hexagonal NaSrP (P-62m) by a fit to the RPA's screening (on r2SCAN's bands) -> inverse screening length μ 1.15 Å⁻¹
RbGeBrCl2 (Pna21) by a fit to the RPA's screening (on r2SCAN's bands) -> inverse screening length μ 1.18 Å⁻¹
rhombohedral ordered Rb0.5Na0.5Br (R-3m) by a fit to the RPA's screening (on r2SCAN's bands) -> inverse screening length μ 1.17 Å⁻¹
Mg2PoI2 (R-3m) by a fit to the RPA's screening (on r2SCAN's bands) -> inverse screening length μ 1.17 Å⁻¹
Rb5BrF4 (R-3m) by a fit to the RPA's screening (on r2SCAN's bands) -> inverse screening length μ 1.32 Å⁻¹
zinc-blende ZnSe (F-43m) by a fit to the RPA's screening (on r2SCAN's bands) -> inverse screening length μ 1.23 Å⁻¹
BaSrSeS (R3m) by a fit to the RPA's screening (on r2SCAN's bands) -> inverse screening length μ 1.21 Å⁻¹
orthorhombic SiN (Cmc21) by a fit to the RPA's screening (on r2SCAN's bands) -> inverse screening length μ 1.34 Å⁻¹
TlSiH2Br (P21/m) by a fit to the RPA's screening (on r2SCAN's bands) -> inverse screening length μ 1.11 Å⁻¹
tetragonal NaLiS (P4/nmm) by a fit to the RPA's screening (on r2SCAN's bands) -> inverse screening length μ 1.18 Å⁻¹
CuGaI4 (I-4) by a fit to the RPA's screening (on r2SCAN's bands) -> inverse screening length μ 1.16 Å⁻¹
hexagonal Tl3PO4 (P63) by a fit to the RPA's screening (on r2SCAN's bands) -> inverse screening length μ 1.23 Å⁻¹
tetragonal ordered Hg0.5Zn0.5Se (P-4m2) by a fit to the RPA's screening (on r2SCAN's bands) -> inverse screening length μ 1.19 Å⁻¹
hexagonal NaSH (P63mc) by a fit to the RPA's screening (on r2SCAN's bands) -> inverse screening length μ 1.11 Å⁻¹
Sr8Al12O21Te2 (Pm) by a fit to the RPA's screening (on r2SCAN's bands) -> inverse screening length μ 1.22 Å⁻¹
orthorhombic Cs2(NO2)Cl (Pmm2) by a fit to the RPA's screening (on r2SCAN's bands) -> inverse screening length μ 1.30 Å⁻¹
orthorhombic BiSBr (Pnma) by a fit to the RPA's screening (on r2SCAN's bands) -> inverse screening length μ 1.24 Å⁻¹
tetragonal Cd2SnSe4 (P-42m) by a fit to the RPA's screening (on r2SCAN's bands) -> inverse screening length μ 1.18 Å⁻¹
SrGa2I4 (I4/mmm) by a fit to the RPA's screening (on r2SCAN's bands) -> inverse screening length μ 1.09 Å⁻¹
BiSb3O6 (P1) by a fit to the RPA's screening (on r2SCAN's bands) -> inverse screening length μ 1.26 Å⁻¹
rhombohedral CsLaTe2 (R-3m) by a fit to the RPA's screening (on r2SCAN's bands) -> inverse screening length μ 1.14 Å⁻¹
Cs4Te2Se3S (P1) by a fit to the RPA's screening (on r2SCAN's bands) -> inverse screening length μ 1.13 Å⁻¹
orthorhombic LiBeSb (Pnma) by a fit to the RPA's screening (on r2SCAN's bands) -> inverse screening length μ 1.18 Å⁻¹
trigonal KSnP (P3m1) by a fit to the RPA's screening (on r2SCAN's bands) -> inverse screening length μ 1.14 Å⁻¹